First-principles data

r²SCAN gives the (001) surface of Hf4C3 (C2/c) an electron work function of 3.5 eV. HSE06 gives zincblende NY a calculated energy gap of 3.0 eV. As measured, NY (Fm-3m) has a band gap of 1.5 eV.